Simulation summary

With DFT (r2SCAN), we obtain for wolframite-type GaTaO4 a bulk modulus K of 224 GPa.

With DFT (r2SCAN), we obtain for LaAuBiSb in P4/nmm a bulk modulus K of 66 GPa.

Calculations on Sc3Ru2Cu3Zn4 in P4/mmm (nonmagnetic calculation) with DFT (r2SCAN) yield a bulk modulus K of 121 GPa.

Calculations on Sr3CaO4 in Pm-3m with DFT (r2SCAN) yield a bulk modulus K of 98 GPa.

With r2SCAN+rVV10, we obtain for Cs2PdF4 in I4/mmm a bulk modulus K of 21 GPa.

Calculations on U2O3Cl4 in C2/m with r2SCAN+rVV10 yield a bulk modulus K of 54 GPa.

Calculations on WCrSi in Cmcm with DFT (r2SCAN) yield a bulk modulus K of 252 GPa.

Calculations on C15 NaPt2 in Fd-3m with DFT (r2SCAN) yield a bulk modulus K of 140 GPa.

Calculations on TlAuTe in Pmma with r2SCAN+rVV10 yield a bulk modulus K of 27 GPa.

Calculations on K2MnBr6 in I4/m with r2SCAN+rVV10 yield a bulk modulus K of 19 GPa.

With r2SCAN+rVV10, we obtain for TlBiO2 in P2/c a bulk modulus K of 29 GPa.

Calculations on SrNi4Si2 in I4/mcm with DFT (r2SCAN) yield a bulk modulus K of 144 GPa.

With DFT (r2SCAN), we obtain for Tb3NiAl5 in P-62m a bulk modulus K of 80 GPa.

With DFT (r2SCAN), we obtain for LiAlO2 in Cccm a bulk modulus K of 172 GPa.

With r2SCAN+rVV10, we obtain for Sr(SeCN)2 in C2/c a bulk modulus K of 29 GPa.

With DFT-PBE, we obtain for Cu3Au-type TiZn3 a bulk modulus K of 100 GPa.

With DFT-PBE, we obtain for orthorhombic LaTiO3 in Pnma (no spin) a bulk modulus K of 171 GPa.

Calculations on Lu7Ir2Te2 in Imm2 with DFT (r2SCAN) yield a bulk modulus K of 76 GPa.

Calculations on NbMo2B6 in P6/mmm with DFT (r2SCAN) yield a bulk modulus K of 305 GPa.

Calculations on CdPdF4 in P21/c with DFT (r2SCAN) yield a bulk modulus K of 108 GPa.

Calculations on OsSbS in P21/c with DFT (r2SCAN) yield a bulk modulus K of 160 GPa.

With r2SCAN+rVV10, we obtain for Sr2ZnO2I2 in P-3m1 a bulk modulus K of 23 GPa.

With DFT (r2SCAN), we obtain for CoNiAlSi2 in P3m1 a bulk modulus K of 183 GPa.

With r2SCAN+rVV10, we obtain for CsEuGeS4 in P21 a bulk modulus K of 24 GPa.